First-principles data

Compound & Symmetry & Case & Method & Result & expt. \\
\hline
InAl3C3 & P-6m2 & -1% uniaxial strain along [0001] & r²SCAN & DOS within ~0.2 eV of E$_F$ 0.192 states/eV per atom & - \\
LaTe & Fm-3m & on the lattice of InTe & PBE & DOS within ~0.2 eV of E$_F$ 0.626 states/eV per atom; mean Fermi speed 7.027 10⁵ m/s; ħω_p (directional average) 5.271 eV; bulk resistivity × MFP, directional mean 13.14 10⁻¹⁶ Ω m² & - \\
TiTaNbN3 & Imm2 & - & PBEsol & DOS within ~0.2 eV of E$_F$ 0.425 states/eV per atom & - \\
Mo & Im-3m, no. 229 & - & PBE & DOS within ~0.2 eV of E$_F$ 0.615 states/eV per atom; mean Fermi speed 8.060 10⁵ m/s; Hill shear modulus 120.7 GPa; VRH-averaged elastic modulus E 314.8 GPa; elastic constant C$_{11}$ 469.9 GPa; elastic constant C$_{12}$ 166.2 GPa & shear modulus = 126 GPa (polycrystal, 293 K), Young's modulus = 324 GPa (bcc, 298 K), C11 = 460 GPa (bcc, single crystal, 298 K), C12 = 176 GPa (single crystal, 293 K, ultrasonic) \\